First-principles data

- NiPt₄Fe₅ (#47): r²SCAN net magnetic moment μ 1.75 μB per atom
- Al₈PdTi₂ (#123): r²SCAN electronic density of states near the Fermi level (within about 0.4 eV) 0.451 states/eV per atom
- Ru₂NdCP (#63): PET-OMat-S (machine-learned potential) bulk modulus 180 GPa
- TaMn2Ge (P4/mmm), Pb substituting for Ta, 1 in 8: GGA-PBEsol electronic density of states near the Fermi level (within about 0.4 eV) 0.850 states/eV per atom, net μ_spin per cell 8.772 μB, highest spin magnetic moment among all atomic sites 0.682 μB
- TiNb4TaC6 (P1), neutral C vacancy (next to 5 Nb and 1 Ti), 36-atom cell: r2SCAN+SOC electronic density of states near the Fermi level (within about 0.4 eV) 0.322 states/eV per atom
- Ba4InO (I41/a): GGA-PBEsol electronic density of states near the Fermi level (within about 0.4 eV) 1.041 states/eV per atom, elastic constant C11 26.33 GPa, elastic constant C12 14.80 GPa, elastic constant C13 12.30 GPa, elastic constant C33 25.57 GPa, elastic constant C44 3.93 GPa
- Sc₄MgC₂S (#187), neutral missing sulfur atom, relative to the pure elements, supercell of 32 atoms: GGA-PBEsol formation energy E_f 4.25 eV
- LuLi3Ag2 (C2/m): AM05 (remark: doubtful: it includes the strain energy of another functional's geometry) formation energy referenced to the C2/m phases of LuAg₅ and LuLi₅ -75.90 meV atom⁻¹
- NiPtPd4Tl2 (Cmmm): SOGGA calculated band gap Eg 0.00 eV
- InGa4AlP6 (Pmm2), Si substituting for Ga (site 2 of 4), 1 in 8: revTPSS (remark: doubtful: it includes the strain energy of another functional's geometry) substitution energy 1.29 eV
- Bi₅TiLa₃ (#193), calcium-for-lanthanum substitution, 1 of 12 replaced: GGA-PBEsol substitution energy 0.57 eV
- Ga₃ZnCo₄ (112̄0) (#166), 10.0 Å thin film: HISS (remark: doubtful: it includes the strain energy of another functional's geometry) specific surface energy 2.23 J/m²
- CdMgS₂ (100) (#115), 6.1 Å thin film: HISS ionization potential (IP) 6.88 eV
- Ag₂BaGeS₄ (#23): r²SCAN cell length a 6.744 Å, b-axis lattice constant 7.035 Å, lattice parameter c 8.060 Å
- Au₄SrBa (112̄0) (#191), 9.5 Å thin film: GGA-PBEsol specific surface energy 0.79 J/m²
- ZnLiNaO₂ (100) (#12), 10.5 Å thin film: HSE calculated band gap Eg 3.39 eV